DFT results

[r2SCAN meta-GGA] intermetallic Co₆ZnGa₅ (No. 164): heat of formation = -0.16 eV atom⁻¹
[r2SCAN meta-GGA] M-TaGdO₄: heat of formation = -3.51 eV atom⁻¹
[r2SCAN meta-GGA] barium tin oxide (Ba₃SnO₅) (No. 140): heat of formation = -2.54 eV atom⁻¹
[r2SCAN+rVV10] CsRb2Br2Cl (I4/mmm): heat of formation = -2.08 eV atom⁻¹